Simulation summary

Compound; Space group; Functional; Result
monoclinic SnCaSiS4; P2_1/m; r2SCAN+rVV10 shifted to the HSE06 gap; "refractive index at 589 nm (at 18° from a) 2.60; refractive index at 589 nm (along b) 2.76; refractive index at 589 nm (at 36° from c) 2.82"
monoclinic PaK3Br6; P2_1/c; r2SCAN+rVV10 shifted to the HSE06 gap; "refractive index at 589 nm (perpendicular to the bc plane) 1.45; refractive index at 589 nm (along b) 1.65; refractive index at 589 nm (along c) 1.64"
tetragonal TcTlCsF6; P4_2nm; r2SCAN shifted to the HSE06 gap; "refractive index at 589 nm (across c) 1.57; refractive index at 589 nm (along c) 1.59"
monoclinic VNa3Cl6; C2; r2SCAN+U+rVV10 shifted to the HSE06 gap; "refractive index at 589 nm (perpendicular to the ab plane) 1.71; refractive index at 589 nm (along a) 1.72; refractive index at 589 nm (along b) 1.72"
triclinic C9H13NO3; P-1; r2SCAN+rVV10 shifted to the HSE06 gap; "refractive index at 589 nm (at 52° from b) 1.61; refractive index at 589 nm (at 14° from a) 1.66; refractive index at 589 nm (at 39° from c) 1.72"
monoclinic PtGeO4; P2/m; r2SCAN shifted to the HSE06 gap; "refractive index at 589 nm (at 27° from c) 2.31; refractive index at 589 nm (at 27° from a) 2.38; refractive index at 589 nm (along b) 2.52"
orthorhombic Sr3P4; Fdd2; r2SCAN+rVV10 shifted to the HSE06 gap; "refractive index at 589 nm (along a) 3.95; refractive index at 589 nm (along b) 3.27; refractive index at 589 nm (along c) 3.27"
trigonal VNpCsI6; P312; r2SCAN+U+rVV10 shifted to the HSE06 gap; "refractive index at 589 nm (across c) 1.89; refractive index at 589 nm (along c) 1.84"
monoclinic C10H12CuN8S2; P2_1/c; r2SCAN+rVV10 shifted to the HSE06 gap; "refractive index at 589 nm (at 51° from c) 1.65; refractive index at 589 nm (along b) 1.74; refractive index at 589 nm (at 33° from a) 2.00"
monoclinic HgCuH2F6; P2_1/c; r2SCAN shifted to the HSE06 gap; "refractive index at 589 nm (along b) 1.47; refractive index at 589 nm (along a) 1.49; refractive index at 589 nm (perpendicular to the ab plane) 1.62"
rhombohedral Hf3Li4S8; R-3m; r2SCAN shifted to the HSE06 gap; "refractive index at 589 nm (across c) 2.92; refractive index at 589 nm (along c) 2.45"
rhombohedral CuK3Cs2Sb2; R-3m; r2SCAN+rVV10 shifted to the HSE06 gap; "refractive index at 589 nm (across c) 3.04; refractive index at 589 nm (along c) 3.80"
orthorhombic CHCl3; Pnma; r2SCAN+rVV10 shifted to the HSE06 gap; "refractive index at 589 nm (along a) 1.61; refractive index at 589 nm (along b) 1.77; refractive index at 589 nm (along c) 1.77"
orthorhombic Ni3K2Te4; Fmmm; r2SCAN+rVV10 shifted to the HSE06 gap; "refractive index at 589 nm (along a) 3.99; refractive index at 589 nm (along b) 4.06; refractive index at 589 nm (along c) 3.67"
tetragonal LaTlCs2O4; I-4; r2SCAN+rVV10 shifted to the HSE06 gap; "refractive index at 589 nm (across c) 1.98; refractive index at 589 nm (along c) 1.89"
trigonal MgHoRbCl6; P-31c; r2SCAN+rVV10 shifted to the HSE06 gap; "refractive index at 589 nm (across c) 1.65; refractive index at 589 nm (along c) 1.64"
Np2H2TeS; P-3m1; r2SCAN shifted to the HSE06 gap; "refractive index at 589 nm (across c) 2.70; refractive index at 589 nm (along c) 3.46"
monoclinic TcBa2KO6; P2_1/c; r2SCAN shifted to the HSE06 gap; "refractive index at 589 nm (at 3° from c) 2.43; refractive index at 589 nm (along b) 2.46; refractive index at 589 nm (nearly perpendicular to the bc plane) 2.46"
CaRuO4F; C2/m; r2SCAN shifted to the HSE06 gap; "refractive index at 589 nm (along b) 1.94; refractive index at 589 nm (at 5° from a) 2.07; refractive index at 589 nm (nearly perpendicular to the ab plane) 2.18"
triclinic FeTi3Sn2P6O24; P1; r2SCAN+U shifted to the HSE06 gap; "refractive index at 589 nm (at 21° from a) 1.94; refractive index at 589 nm (at 23° from b) 1.95; refractive index at 589 nm (at 55° from c) 1.96"
delafossite InAgO2; -; r2SCAN shifted to the HSE06 gap; "refractive index at 589 nm (across c) 2.27; refractive index at 589 nm (along c) 2.17"
orthorhombic C7H5Br2NO; P2_12_12_1; r2SCAN+rVV10 shifted to the HSE06 gap; "refractive index at 589 nm (along a) 1.72; refractive index at 589 nm (along b) 1.90; refractive index at 589 nm (along c) 1.93"
KCdSbCl6; P312; r2SCAN+rVV10 shifted to the HSE06 gap; "refractive index at 589 nm (across c) 1.96; refractive index at 589 nm (along c) 1.93"
Au2O(TeO3)2; Pba2; r2SCAN+rVV10 shifted to the HSE06 gap; "refractive index at 589 nm (along a) 2.47; refractive index at 589 nm (along b) 2.50; refractive index at 589 nm (along c) 2.30"
wurtzite-kesterite ZnCu2SiS4; -; r2SCAN shifted to the HSE06 gap; "refractive index at 589 nm (along b) 2.61; refractive index at 589 nm (nearly perpendicular to the ab plane) 2.61; refractive index at 589 nm (at 4° from a) 2.65"
trigonal ZnBiAgF6; P-31c; r2SCAN shifted to the HSE06 gap with spin–orbit coupling; "refractive index at 589 nm (across c) 1.73; refractive index at 589 nm (along c) 1.66"
rhombohedral Sr2SI2; R-3m; r2SCAN+rVV10 shifted to the HSE06 gap; "refractive index at 589 nm (across c) 2.03; refractive index at 589 nm (along c) 2.04"
orthorhombic UScCsS5; Cmcm; r2SCAN+rVV10 shifted to the HSE06 gap; "refractive index at 589 nm (along a) 2.63; refractive index at 589 nm (along b) 2.30; refractive index at 589 nm (along c) 2.44"
Dy2B4O9; P-1; r2SCAN shifted to the HSE06 gap; "refractive index at 589 nm (at 49° from b) 1.79; refractive index at 589 nm (at 23° from a) 1.82; refractive index at 589 nm (at 19° from c) 1.83"
monoclinic FeCaAs2O7; P2_1/c; r2SCAN+U shifted to the HSE06 gap; "refractive index at 589 nm (at 36° from c) 1.78; refractive index at 589 nm (at 15° from a) 1.81; refractive index at 589 nm (along b) 1.82"
In2(HPO3)3; P63/m; r2SCAN shifted to the HSE06 gap; "refractive index at 589 nm (across c) 1.60; refractive index at 589 nm (along c) 1.62"
monoclinic FeCe4O10; P2/c; r2SCAN+U shifted to the HSE06 gap; "refractive index at 589 nm (at 23° from a) 2.56; refractive index at 589 nm (along b) 2.76; refractive index at 589 nm (at 16° from c) 2.86"